Crystal & Space group & System & Functional & Remark & Result \\
\hline
hexagonal ordered Zr₀.₅Ti₀.₅Pt₃ & P6₃/mmc, No. 194 & - & r2SCAN & - & net moment 0.0 μB/atom \\
Sc5SiSe5 & C2/m & - & isotropic Eliashberg theory in r2SCAN & - & superconducting temperature by isotropic Eliashberg theory 0.0 K \\
tetragonal NbMn₂Ni₉ & P4/mmm, No. 123 & - & phonons alone in PBEsol, with the spins held in order, at 300 K & - & phonon-limited mean free path of electrons at 300 K 11.6 nm; phonon-limited resistivity at 300 K 19.62 μΩ cm \\
orthorhombic Li₂VF₄ & Imma, No. 74 & - & Slack's formula on r2SCAN+U's elastic constants & - & lattice thermal conductivity at 300 K by Slack's formula 1.88 W/(m K) \\
cubic USn₃ & Pm3̄m, No. 221 & - & Meep, on r2SCAN & - & contrast of the mask's dense lines 91.4 %; mask's difference in best focus between two pitches 14.7 nm \\
orthorhombic ordered CdSe₀.₇₅S₀.₂₅ & Pmn2₁, No. 31 & - & perturbation theory (r2SCAN) & - & electronic permittivity, as AMSET was given it 6.1 \\
FeZrSbO6 & P312 & - & r2SCAN & - & largest atomic moment 3.94 μB; magnetisation 0.00 T; lead of parallel spins over the best other order -6 meV per magnetic atom \\
monoclinic SbAs₃Te₆ & P2₁/m, No. 11 & - & AMSET without the carriers' screening of phonons (r2SCAN's bands fitted to HSE06's, with spin-orbit coupling) & - & mobility of electrons at 900 K by AMSET 19 cm²/(V s); peak power factor with electrons at 900 K by AMSET 8.2 μW/(cm K²); Seebeck coefficient with 10¹⁹ electrons per cm³ at 900 K by AMSET -318 μV/K; peak figure of merit with electrons at 900 K for an assumed lattice 0.55; mobility of electrons at 900 K by AMSET along the second-best axis 11 cm²/(V s); rate at which polar phonons scatter electrons in the pure crystal at 900 K 156.1 per ps \\
monoclinic Na₄Mn₅O₁₂ & C2/c, No. 15 & - & r2SCAN & - & net moment 0.7 μB/atom \\
monoclinic Ca₅ZnO₆ & C2/m, No. 12 & - & r2SCAN & - & volume 13 Å³/atom \\
tetragonal MgZrAg & P4/nmm, No. 129 & - & r2SCAN & - & shear modulus 42 GPa; Young's modulus 106 GPa \\
tetragonal Nb₅AlSn₂ & I4/mcm, No. 140 & (321) surface & r2SCAN & - & surface energy 2.0 J/m2 \\
trigonal Sc₃PdCu₈ & P3m1, No. 156 & - & r2SCAN & - & shear modulus 50 GPa; Young's modulus 134 GPa \\
Cu2Sb-type manganese aluminum germanide & P4/nmm, No. 129 & - & a learned potential, Reuss's bound at 300 K, on a structure that the potential relaxed and DFT didn't & - & Reuss bulk modulus at 300 K by a learned potential 106.5 GPa \\
tetragonal Ti₃O₄ & I4/mmm, No. 139 & wavelength: 633, thickness: 10 & r2SCAN, from the optical spectrum & - & plasma energy of the free electrons 5.98 eV \\
AgMg2AlTe4 & I-42m & - & r2SCAN+rVV10 & - & volume 32 Å³/atom \\
hexagonal Ta₂CuGa₃ & P6₃/mmc, No. 194 & - & r2SCAN & - & density 12.01 g/cm³; energy above competing phases -28 meV/atom; cohesive energy 5.00 eV/atom; states at Fermi level 0.17 per eV per atom \\
antiperovskite Fe3RhN & Pm-3m & j: 1.2, double counting: fixed, bands: r2scan, kelvin: 600, wavelength: 5000 & r2SCAN+DMFT at 600 K with J = 1.2 eV, no U on the anions and a fixed double counting, paramagnetic, from the conductivity under 0.5 eV & - & plasma energy of the conductivity under 0.5 eV by DMFT 4.48 eV \\
monoclinic Sc₈Se₃S₄ & C2/m, No. 12 & - & r2SCAN & - & volume 20 Å³/atom \\
Zr6N & P-31m & (0001) surface & r2SCAN & - & surface energy 1.9 J/m2 \\
rhombohedral RaMg₂Sb₂O₈ & R3̄, No. 148 & - & r2SCAN & - & lattice thermal conductivity along a at 300 K by the Boltzmann equation in r2SCAN 1.91 W/(m K); lattice thermal conductivity along b at 300 K by the Boltzmann equation in r2SCAN 1.91 W/(m K); lattice thermal conductivity along c at 300 K by the Boltzmann equation in r2SCAN 1.03 W/(m K); free path beyond which half of the heat is carried at 300 K by the Boltzmann equation in r2SCAN 2.9 nm; mean lattice thermal conductivity with one isotope of each element at 300 K by the Boltzmann equation in r2SCAN 1.63 W/(m K); share of the heat-carrying phonons' scattering that is by four-phonon collisions at 300 K by the Boltzmann equation in r2SCAN 15.8 % \\
hexagonal Mg₂IrSn & P6₃/mmc, No. 194 & (101̄1) surface & r2SCAN & - & work function 3.5 eV \\
trigonal ordered In₀.₅Ga₀.₅N & P3m1, No. 156 & - & r2SCAN & - & lattice thermal conductivity in its best direction at 300 K by the Boltzmann equation in r2SCAN 83.15 W/(m K) \\
CsSmTe2 & P63/mmc & - & r2SCAN+rVV10 & 4f moments left out & net moment 0.0 μB/atom \\
monoclinic NiBSe₃ & C2/m, No. 12 & - & HSE06 & - & calculated least direct gap 0.60 eV; calculated band gap with spin-orbit coupling 0.26 eV \\
orthorhombic RbSn₃As₃ & Pnma, No. 62 & - & r2SCAN & - & lattice thermal conductivity in its best direction at 300 K by the Boltzmann equation in r2SCAN 3.02 W/(m K) \\
orthorhombic Sr₃AlSb₃ & Cmce, No. 64 & - & an independent-particle absorption spectrum (r2SCAN+rVV10, shifted to G0W0's gap) & - & long-wave birefringence by independent particles 0.100; spread of the onset of absorption between polarisations 0.12 eV; long-wave refractive index by independent particles 2.93; electronic permittivity by independent particles 8.58; calculated height of the onset of absorption above the band gap 0.43 eV \\
tetragonal RbAg₂PO₄ & I4̄2m, No. 121 & - & TASK & - & calculated excess of the least direct gap over the band gap in TASK 0.81 eV \\
SrIr2Si2 & I4/mmm & - & r2SCAN & - & volume 18 Å³/atom \\
ErCoC & P42/mmc & - & r2SCAN & - & mean absorption of a small sphere in water from 400 to 700 nm 17.4 μm² per μm³ \\
monoclinic Ag₅Au₅Zn₂ & C2/m, No. 12 & - & r2SCAN & - & energy of formation -0.1 eV/atom \\
orthorhombic FeIr₂ & Immm, No. 71 & (110) surface & r2SCAN & - & work function 5.3 eV \\